Simulation summary

transition state of the gas-phase ligand exchange Cu(acac)2 + SiH2Cl2 → CuH(acac) + SiHCl2OC(CH3)(CHC(CH3)(O)), doublet path; acac: acetylacetonate by ωB97X-D3(BJ) → magnitude of the imaginary frequency 35 cm-1, Cu-Si distance (additional bond between the two reactants) 2.64 Å, Cu-Si Mayer bond order (additional bond between the two reactants) 0.27, total Hirshfeld charge on the first reactant's atoms 0.31 e, net spin population on the first reactant's atoms 0.90
activated complex in the gas-phase reaction between Si(CH3)3(OCH3) and HOSiH2OSiH2OH yielding Si(CH3)3(OSiH2OSiH2OH) and CH3OH, singlet path; path: proton relay through the neighboring OH; second reactant: a molecular model of a pair of neighbouring silanols; surface modeled: silica by ωB97X-D3(BJ) → magnitude of the imaginary frequency 168 cm-1, total Hirshfeld charge on the first reactant's atoms 0.27 e
TS of the ligand exchange CuCl(g) + SiH(CH3)3(g) → CuH(g) + SiCl(CH3)3(g), on the S = 0 spin surface by ωB97X-D3(BJ) → magnitude of the imaginary frequency 140 cm-1, Cu-Si distance (additional bond between the two reactants) 2.37 Å, Cu-Si Mayer bond order (additional bond between the two reactants) 0.49, total Hirshfeld charge on the first reactant's atoms 0.02 e
TS of the ligand exchange WF6(g) + BCl3(g) → WClF5(g) + BCl2F(g), singlet channel, step 2 out of 2 by ωB97X-D3(BJ) → magnitude of the imaginary frequency 147 cm-1, total Hirshfeld charge on the first reactant's atoms 0.06 e
gas-phase silyl-transfer TS leading from the reactants Rh(CH2CHCH2)(CO)2 and Si2H6 to the products Rh(SiH3)(CO)2 and SiH3CH2CHCH2, singlet channel, step 2 out of 2 by ωB97X-D3(BJ) → magnitude of the imaginary frequency 186 cm-1, Rh-Si distance (additional bond between the two reactants) 2.47 Å, Rh-Si Mayer bond order (additional bond between the two reactants) 0.58, C-Si distance (additional bond between the two reactants) 2.78 Å, C-Si Mayer bond order (additional bond between the two reactants) 0.13, total Hirshfeld charge on the first reactant's atoms 0.16 e
the transition state of the gas-phase oxygen transfer RhCl(CO) + N2O → RhOCl(CO) + N2, triplet path by ωB97X-D3(BJ) → magnitude of the imaginary frequency 563 cm-1, Rh-N distance (shorter additional bond between the two reactants) 2.28 Å, Rh-N Mayer bond order (shorter additional bond between the two reactants) 0.22, Rh-N distance (longer additional bond between the two reactants) 3.26 Å, Rh-N Mayer bond order (longer additional bond between the two reactants) 0.13, total Hirshfeld charge on the first reactant's atoms 0.05 e
gas-phase oxidative-addition TS for Pt(CH2CHCH2)2 + H2 → PtH2(CH2CHCH2)2, on the S = 0 spin surface by ωB97X-D3(BJ) → magnitude of the imaginary frequency 599 cm-1, total Hirshfeld charge on the first reactant's atoms 0.04 e
transition state for the gas-phase addition reaction WO2Cl2 + HCl → WO(OH)Cl3, on the S = 0 spin surface by ωB97X-D3(BJ) → magnitude of the imaginary frequency 1190 cm-1, total Hirshfeld charge on the first reactant's atoms 0.10 e